First-principles data

[HSE06] stannite SnHgCu2Se4, Cu-site Cr, 1 out of 8 (remark: doubtful: it includes the strain energy of another functional's geometry): ΔE_sub = 0.22 eV
[mBEEF] PdTiSi (Pnma), Si-site Ge, 1 out of 8 (remark: doubtful: it includes the strain energy of another functional's geometry): ΔE_sub = 0.21 eV
[r2SCAN+SOC] RuWTi2 (P4/mmm), (110) surface, d_slab = 6.5 Å: γ_surf = 2.87 J/m2
[r2SCAN+rVV10] monoclinic Y2O3, (001) surface, d_slab = 14.0 Å: calculated minimum direct band gap = 1.215 eV [experiment: bulk Y2O3 (cubic, Ia-3): band gap 5.6 eV]
[PBEsol] Ga6VTi5 (Immm), (001) surface, d_slab = 5.8 Å: electronic density of states near the Fermi level (within about 0.2 eV) = 1.067 states/eV per atom
[GFN1-xTB (tight binding)] SnSi11 (Pm): calculated energy gap between occupied and unoccupied states = 0.144 eV
[HSE06] Nb5IrRh4 (P4/mmm): calculated energy gap = 0.00 eV
[PBEsol] Al4CuNi5 (P4/mmm), (101) surface, d_slab = 11.3 Å: γ_surf = 2.51 J/m2
[PET-OMat-S (machine-learned potential)] MnTi2Zr (P4/mmm): B0 = 117 GPa
[HISS] chalcopyrite AlAgTe2, Al-site Mo, 1 out of 8: calculated largest energy gap near the Fermi level = 1.824 eV, calculated energy gap between occupied and unoccupied states = 1.824 eV, net spin magnetization integrated over the cell = 1 μB, largest local magnetic moment (spin contribution) = 0.852 μB [experiment: undoped AlAgTe2 (chalcopyrite, I-42d): band gap 2.27 eV (direct)]
[r2SCAN] MgZrO3 (R-3), (11-20) surface, 8.0 Å film: γ_surf = 1.66 J/m2
[r2SCAN] Hg3STe2 (Cmc21), (010) surface, 11.5 Å film: mean distance to the closest neighbouring atom = 2.622 angstrom, geometric slab thickness excluding atomic radii = 9.578 angstrom, minimum distance between any two atoms = 2.444 angstrom
[PBEsol] FeRu2Co5Ni2 (Cm): net spin moment = 0.93 μ_B/atom
[PET-MAD-S 1.6 (machine-learned potential)] BaSr2BN3 (P4/mmm): volume per atom = 18.9 Å³ per atom
[r2SCAN] AlFe4Si3 (P4/mmm), neutral Si vacancy (site 2 of 3), 32-site supercell: average outward displacement of the defect's nearest neighbors = 0.035 angstrom, maximum atomic displacement in the host lattice = 0.058 angstrom
[rVV10] ordered Hf0.5Ti0.5S2 (C2/m), 2D sheet, 1-layer slab: cleavage energy = 0.39 J/m2
[HISS+SOC] BaTiF6 (R-3m), (11-20) surface, 14.8 Å film (remark: doubtful: it includes the strain energy of another functional's geometry): γ_surf = 0.20 J/m2
[r2SCAN] CaLa2Ag5Au (Amm2): density ρ = 7.977 g/cm³, mean distance to the closest neighbouring atom = 2.891 angstrom, a = 3.732 angstrom, cell parameter along the b axis = 14.25 angstrom, cell parameter along the c axis = 8.254 angstrom, average bond length from Ag to its 3 closest atoms = 2.737 angstrom
[HSE06] MoHfO4 (I4_1/amd): a = 4.979 angstrom, cell parameter along the c axis = 9.960 angstrom, density ρ = 9.104 g/cm³, mean distance to the closest neighbouring atom = 2.145 angstrom, minimum distance between any two atoms = 2.139 angstrom
[r2SCAN+SOC] TaNb8 (I4/mmm), (100) surface, 9.8 Å film: electronic density of states near the Fermi level (within about 0.2 eV) = 0.848 states/eV per atom
[HSE06] BiScSe3 (P2_1/m), (010) surface, d_slab = 3.9 Å: ionisation energy = 6.30 eV
[HSE06] Ga3In4P3As4 (Cm), In-site Ti (next to 3 As and 1 P), 1 out of 12: ΔE_sub = -0.19 eV
[r2SCAN] Ir6MnTi5 (Immm), neutral Ir vacancy (13-fold site), 24-atom cell, μi = μi(pure element) (remark: doubtful: it includes the strain energy of another functional's geometry): formation enthalpy = 2.67 eV
[rev-vdW-DF2] CrCoS2Br2 (P2_1/m), 2D sheet, 1-layer slab: enthalpy of formation = -0.69 eV atom⁻¹
[HSE06] VLa2MgO6 (R-3), (11-20) surface, d_slab = 5.5 Å: net spin moment = 0.10 μ_B/atom
[PBEsol] Ir3La8Te4Se (R-3m): electronic density of states near the Fermi level (within about 0.4 eV) = 0.699 states/eV per atom
[r2SCAN+D3(BJ)] ZrNbSn2Se8 (Pm): average bond length from Se to its 3 closest atoms = 2.696 angstrom
[r2SCAN] CuSrAs (P-6m2): electronic density of states near the Fermi level (within about 0.4 eV) = 0.198 states/eV per atom, Hill-averaged shear modulus GH = 43.09 GPa, Young's modulus (Voigt–Reuss–Hill average) = 105.6 GPa, second-order elastic constant C11 = 147.9 GPa, second-order elastic constant C12 = 42.22 GPa, second-order elastic constant C13 = 24.95 GPa
[MACE-MPA-0 (machine-learned potential)] Nb2TaCaO8 (Cm): vt (polycrystal) = 2.537 km/s, Debye temperature (elastic) = 346.8 K
[HISS] CaBSi (P-6m2): calculated energy gap = 0.00 eV
[LDA] TiNbSi4 (F222): electronic density of states near the Fermi level (within about 0.4 eV) = 0.292 states/eV per atom
[PET-OMat-S (machine-learned potential)] Na2RbCsSe2 (P4mm), neutral Na-on-Rb antisite defect, 24-atom cell, μi = μi(pure element): formation enthalpy = 0.56 eV